Simulation summary

WCo2Zn in P4/mmm, no. 123 / DFT-HSE06 / theoretical band gap Eg 0.00 eV
Y2Sc2BiSe3 in Cmmm, no. 65 / PET-MAD-S 1.6 (machine-learned potential) / bulk modulus K 72 GPa
MgZnS2 in Pmc21, -2.4% uniaxial strain along [010] / MS2 / CBM effective mass 0.24 m0
Mn6NiBi2 in P-62m, -2% biaxial strain in the (10-10) plane / DFT-PBEsol / density of states N(E) averaged over approximately EF ± 0.2 eV 0.616 states/eV per atom / largest on-site spin moment 3.293 μB / elastic strain energy 3.738 meV per atom / average in-plane normal stress (+ tensile, − compressive) -1.990 GPa
Lu3O in P6_3/mcm, no. 193 / SevenNet-0 (machine-learned potential) / bulk modulus K 185 GPa
Li6LaSc in P4/mmm, no. 123, constrained to the Mg6LaSc lattice / DFT-PBEsol / density of states N(E) averaged over approximately EF ± 0.2 eV 1.403 states/eV per atom
anti-ReO3 copper nitride, biaxially strained by +1.6% in the (110) plane, cell otherwise fixed / TASK / theoretical band gap Eg 0.32 eV [observed: unstrained Cu3N (anti-ReO3, Pm-3m): optical gap 1.92 eV (UV-vis absorption)]
CrSi in P213 / TPSS (remark: doubtful: the average over energy may be far from the value at the Fermi level itself, and can even change the other way) / density of states N(E) averaged over approximately EF ± 0.2 eV 1.037 states/eV per atom